[rev-vdW-DF2] α-cristobalite SiO2(101) with 4.9 single silanols per nm², band of the bend of SiH bonded to two N and O (mixed with the torsion of OH bonded to Si; the lower in wavenumber of 2 such; one mode per cell) at the reacting site after the step Hf-O-H* + SiH(NMe2)3 → Hf-O-SiH(NMe2)2* + HNMe2 (earlier: HfCl4 binds at O-H and loses Cl as HCl, then H2O replaces the grafted group's Cl with OH, releasing HCl (three times)), 1.6 nm² cell (remark: such values missed their lab check in r2SCAN+rVV10; the product may have lower forms): harmonic frequency = 769 cm⁻¹